Within r2SCAN meta-GGA, ZnO (P63mc) with Mn on 1.39% of the Zn sites (5.9×10²⁰ cm⁻³) (periodic array of neutral dopants, at the undoped r2SCAN lattice, site symmetry 3m) (remark: not checked against measurements) is found to have a mean radius R1 of the first coordination shell of Mn of 2.035 Å, a smallest first-neighbour distance around manganese of 2.033 Å, a largest distance from Mn to a nearest neighbor of 2.042 Å, a deviation of the manganese position from the ideal site of 0.01 Å, a magnetic moment per dopant atom of 5 Bohr magnetons and a mean undoped-host bond length at the substitution site of 1.973 Å.